Simulation summary

crystal, symmetry, system, theory, result, experimental value
scandium selenide (Sc3Se), Cmcm, -, r2SCAN, rms group velocity of electrons at the Fermi energy 2.33 10⁵ m/s; plasma energy along the a direction 2.91 eV; plasma frequency for light polarized along b 0.82 eV; plasma frequency for light polarized along c 1.61 eV, -
Mn-Co compound Mn3Co, Cmcm, -, r2SCAN, largest atom-resolved magnetic moment 3.59 μ_B; spontaneous magnetization 1.01 T; modulus of the electron spin polarization P(E_F) 6 %; magnetic energy difference ΔE = E_other − E_FM (lowest-energy other order) -245 meV per magnetic atom, -
neodymium gallium antimonide (NdGaSb2), I-42d, (110) facet, r2SCAN+rVV10, surface energy per unit area 0.89 J m⁻², -
Mn-Fe-Al compound MnFe3Al4, I4/mmm, "gap: HSE06, wavelength: 193, period: 100, width: 30, height: 250", "Meep, on r2SCAN", WGP ER (λ = 193 nm) 40.8 dB; WGP transmittance at 193 nm 15 %, -
Hf-Tc-In compound Hf3Tc2In, P4/mmm, -, "the bands' velocities (r2SCAN, with PBEsol's spin-orbit correction)", "plasma frequency (r2SCAN, with any SOC correction) 3.68 eV", -
Sc12Ni6Si, Im-3, -, r2SCAN, enthalpy of formation -0.39 eV atom⁻¹, -
Ag2ZnSiSe3S, Cm, -, Boltzmann equation in r2SCAN, "off-diagonal fraction κ_OD/κ_L at 300 K (BTE, r2SCAN) 22.66 %; anisotropy factor κ_lat(max)/κ_lat(min) at T = 300 K from the BTE with the r2SCAN meta-GGA 1.46; worst-direction phonon thermal conductivity k_ph at 300 K (Boltzmann transport, r2SCAN) 0.55 W/mK; mean phonon Γ/ω at 300 K (r2SCAN BTE) 7.23 %; average κ_L at 300 K (BTE, r2SCAN) 0.70 W/mK", -
Co-Pt-Al compound CoPtAl, Cmcm, -, r2SCAN, density 11.52 g cm⁻³; decomposition energy ΔE_d (compound minus competing phases) 141 meV atom⁻¹; cohesive energy E_c 5.25 eV atom⁻¹; DOS at the Fermi level 0.39 per eV per atom, -
Ag2MgSiTe4, I-42m, -, HSE06, lattice thermal conductivity along the a axis at 300 K from the Boltzmann transport equation with HSE06 1.52 W/mK; HSE06 phonon thermal conductivity in the b direction at 300 K from Boltzmann transport theory 1.52 W/mK; c-axis lattice thermal conductivity at 300 K from the Boltzmann transport equation with HSE06 1.17 W/mK; cutoff MFP giving half of the total lattice thermal conductivity at 300 K by the BTE with the HSE06 hybrid functional 44.1 nm; orientation-averaged phonon thermal conductivity at 300 K excluding phonon-isotope scattering (BTE with the HSE06 hybrid functional) 1.43 W/mK; HSE06-BTE ratio of four-phonon to total scattering for heat-conducting modes at T = 300 K 24.0 %, -
Ba-Au compound Ba5Au4, Cmce, -, r2SCAN, density 7.57 g cm⁻³; decomposition energy ΔE_d (compound minus competing phases) 1 meV atom⁻¹; cohesive energy E_c 3.35 eV atom⁻¹; DOS at the Fermi level 0.71 per eV per atom, -
(114) tetragonal zirconium trialuminide surface, -, -, r2SCAN, surface energy per unit area 1.50 J m⁻², -
2H-aluminum nitride, -, -, HSE06, calculated E_g 5.60 eV, "band gap = 6.2 eV (wurtzite, 298 K)"
ReAlSi, P4/nmm, -, r2SCAN, net spin moment 0.00 μ_B/atom, -
lead lanthanum selenide (PbLa2Se4), I-42d, -, r2SCAN+rVV10, net spin moment 0.00 μ_B/atom, -
hafnium silicide (Hf3Si2), P4/mbm, -, "r2SCAN, intrinsic part, bands filled at 300 K", r2SCAN SHC -300 ħ/e S/cm, -
bismuth indium telluride (BiInTe), Pnma, -, "AMSET without the carriers' screening of phonons (r2SCAN's bands fitted to HSE06's, with spin-orbit coupling)", "electron mobility at 300 K (AMSET) 518 cm2/V·s; (S²σ)_max (n-type, T = 300 K, AMSET) 14.7 μW/(cm K²); AMSET-predicted Seebeck coefficient α at 300 K for 10¹⁹ cm⁻³ electron doping -182 uV/K; peak n-type ZT at 300 K with an assumed lattice thermal conductivity 0.35; electron mobility μ_e at 300 K along the second-highest-mobility axis (AMSET) 593 cm2/V·s; Fröhlich scattering rate for electrons in the pristine material at 300 K 16.6 per ps", -